At the r2SCAN shifted to the HSE06 gap + spin-orbit coupling level, NaBi3O4I2 (Amm2) shows a n_∞ of 2.46, an ε_∞ of 6.07, an index of refraction n for 589 nm light of 2.71, a long-wavelength Δn of 0.187, a double refraction for 589 nm light of 0.295 and a direct absorption onset at α = 1 μm⁻¹ of 2.27 eV.
At the r2SCAN+rVV10 shifted to the HSE06 gap level, Tl4SnS3 (P4/ncc, #130) shows a n_∞ of 3.46, an ε_∞ of 11.9, an index of refraction n for 589 nm light of 4.21, a long-wavelength Δn of 0.195, a double refraction for 589 nm light of 0.379 and a direct absorption onset at α = 1 μm⁻¹ of 1.48 eV.
According to r2SCAN+rVV10 shifted to the HSE06 gap, Tl2NpSnS4 (P2/m, #10) has a n_∞ of 3.06, an ε_∞ of 9.35, an index of refraction n for 589 nm light of 3.28, a long-wavelength Δn of 0.217, a double refraction for 589 nm light of 0.126 and a direct absorption onset at α = 1 μm⁻¹ of 1.30 eV.
According to r2SCAN+U shifted to the HSE06 gap, KRa2Ni2F9 (R3m, #160) has a n_∞ of 1.57, an ε_∞ of 2.47, an index of refraction n for 589 nm light of 1.58, a long-wavelength Δn of 0.004, a double refraction for 589 nm light of 0.005 and a ν_d of 81.
According to r2SCAN shifted to the HSE06 gap, cesium nitrate (CsNO3) (Pmmn, #59) has a n_∞ of 1.60, an ε_∞ of 2.57, an index of refraction n for 589 nm light of 1.62, a long-wavelength Δn of 0.217, a double refraction for 589 nm light of 0.233 and a ν_d of 47. In the lab, CsNO3 (hexagonal, P31) shows a refractive index of 1.55.
At the r2SCAN+rVV10 shifted to the HSE06 gap level, TlMnPuSe3 (Cmcm, #63) shows a n_∞ of 2.51, an ε_∞ of 6.31, an index of refraction n for 589 nm light of 2.68, a long-wavelength Δn of 0.153, a double refraction for 589 nm light of 0.194 and a direct absorption onset at α = 1 μm⁻¹ of 2.52 eV.
At the r2SCAN+rVV10 shifted to the HSE06 gap level, ZnMnIn4S8 (Cm, #8) shows a n_∞ of 2.42, an ε_∞ of 5.85, an index of refraction n for 589 nm light of 2.58, a long-wavelength Δn of 0.097, a double refraction for 589 nm light of 0.150 and a direct absorption onset at α = 1 μm⁻¹ of 2.55 eV.
At the r2SCAN shifted to the HSE06 gap level, NaGeSbO5 (C2/c, #15) shows a n_∞ of 1.77, an ε_∞ of 3.13, an index of refraction n for 589 nm light of 1.80, a long-wavelength Δn of 0.019, a double refraction for 589 nm light of 0.020 and a ν_d of 41.
According to r2SCAN shifted to the HSE06 gap, Pu(TeO3)2 (P21/c, #14) has a n_∞ of 2.11, an ε_∞ of 4.47, an index of refraction n for 589 nm light of 2.19, a long-wavelength Δn of 0.102, a double refraction for 589 nm light of 0.119 and a ν_d of 16.
According to r2SCAN+rVV10 shifted to the HSE06 gap, Gd(NO3)3 (P21/c, #14) has a n_∞ of 1.70, an ε_∞ of 2.90, an index of refraction n for 589 nm light of 1.73, a long-wavelength Δn of 0.118, a double refraction for 589 nm light of 0.126 and a ν_d of 38.
At the r2SCAN shifted to the HSE06 gap level, cadmium tetraphosphide (CdP4) (P21/c, #14) shows a n_∞ of 3.28, an ε_∞ of 10.7, an index of refraction n for 589 nm light of 3.79, a long-wavelength Δn of 0.193, a double refraction for 589 nm light of 0.278 and a direct absorption onset at α = 1 μm⁻¹ of 1.34 eV.
According to r2SCAN+rVV10 shifted to the HSE06 gap, Sr4SeS3 (Pm-3m) has a n_∞ of 2.10, an ε_∞ of 4.41, an index of refraction n for 589 nm light of 2.19, a ν_d of 17, a direct absorption onset at α = 1 μm⁻¹ of 3.83 eV and a calculated optical absorption onset relative to E_g of 0.49 eV.
At the r2SCAN shifted to the HSE06 gap level, Cs2RuO2F4 (C2/m, #12) shows a n_∞ of 1.80, an ε_∞ of 3.25, an index of refraction n for 589 nm light of 1.86, a long-wavelength Δn of 0.525, a double refraction for 589 nm light of 0.608 and a ν_d of 19.
According to r2SCAN+rVV10 shifted to the HSE06 gap, C16H28N6O16U2 (P-1) has a n_∞ of 1.71, an ε_∞ of 2.92, an index of refraction n for 589 nm light of 1.74, a long-wavelength Δn of 0.083, a double refraction for 589 nm light of 0.106 and a ν_d of 26.
At the r2SCAN shifted to the HSE06 gap level, Cs2PbF6 (P-3m1) shows a n_∞ of 1.55, an ε_∞ of 2.41, an index of refraction n for 589 nm light of 1.57, a long-wavelength Δn of 0.019, a double refraction for 589 nm light of 0.019 and a ν_d of 53.
According to r2SCAN+rVV10 shifted to the HSE06 gap, Rb3Ho3HfS8 (R-3m, #166) has a n_∞ of 2.19, an ε_∞ of 4.79, an index of refraction n for 589 nm light of 2.31, a long-wavelength Δn of 0.131, a double refraction for 589 nm light of 0.172 and a ν_d of 13.